First-principles data

## Y₂NiZn (110) surface (Fm3̄m, #225), 9.7 Å thin film
r2SCAN results
electronic density of states near the Fermi level (within about 0.2 eV): 0.724 states/eV per atom